Computed values

Q: What does r²SCAN+rVV10 give for Ba2Au3Si (space group Fmmm)?
A: The formation energy from the elements is -0.69 eV/atom.

Q: What does Meep, on r²SCAN+rVV10 give for CuPt-ordered In2SbAs?
A: The WGP ER (λ = 193 nm) is 11.8 dB and the wire grid polarizer transmission (193 nm) is 29 %.

Task: estimate the r2SCAN result for Mg2Cd3TeS4 (space group Cmc2_1).
Answer: D_calc 4.12 g/cm3, energy relative to competing phases 33 meV/atom and cohesive energy of the solid 3.15 eV/atom

Task: estimate the r²SCAN+rVV10 result for HfTi4Te10 (space group C2/m).
Answer: computed band gap 0.00 eV